Task: estimate the r2SCAN result for Be₃GePN₅(100) surface (space group P4̄).
Answer: surface energy σ 3.01 J/m²